DFT results

O6 Sc2 W1 (P321); r²SCAN (remark: signs depend on the cell's orientation); Pockels coefficient (r11) 0.69 pm/V; Pockels coefficient (r41) -0.51 pm/V
Mg2 O8 Sn3 (P6₃mc); r²SCAN (remark: signs depend on the cell's orientation); Pockels coefficient (r33) 1.19 pm/V; Pockels coefficient (r13) -0.57 pm/V; Pockels coefficient (r51) -0.12 pm/V
La2 Mo3 O12 (P4̄2₁m); r²SCAN (remark: signs depend on the cell's orientation); Pockels coefficient (r63) -3.50 pm/V; Pockels coefficient (r41) -3.25 pm/V
F5 Ge1 Sb1 (P1); r2SCAN and r2SCAN+rVV10 (remark: signs depend on the cell's orientation); Pockels coefficient (r42) -6.36 pm/V; Pockels coefficient (r51) -5.96 pm/V; Pockels coefficient (r33) -5.38 pm/V; Pockels coefficient (r12) -3.80 pm/V; Pockels coefficient (r31) -2.86 pm/V; Pockels coefficient (r62) 2.53 pm/V
Cu4 Se4 Zr1 (I4̄2m); r²SCAN (remark: signs depend on the cell's orientation); Pockels coefficient (r63) 2.76 pm/V; Pockels coefficient (r41) 2.54 pm/V
LiGa(NH2)4 (P21); r2SCAN and r2SCAN+rVV10 (remark: signs depend on the cell's orientation); Pockels coefficient (r12) 0.06 pm/V; Pockels coefficient (r63) 0.00 pm/V
orthorhombic Ba₂In₂O₅; r²SCAN (remark: signs depend on the cell's orientation); Pockels coefficient (r33) -2.57 pm/V; Pockels coefficient (r13) 2.34 pm/V; Pockels coefficient (r51) 1.35 pm/V; Pockels coefficient (r23) 0.73 pm/V; Pockels coefficient (r42) 0.48 pm/V
CuBSeS (Cc); r²SCAN (remark: signs depend on the cell's orientation); Pockels coefficient (r51) 0.77 pm/V; Pockels coefficient (r42) -0.73 pm/V; Pockels coefficient (r11) -0.46 pm/V; Pockels coefficient (r23) -0.30 pm/V; Pockels coefficient (r13) 0.30 pm/V; Pockels coefficient (r62) 0.17 pm/V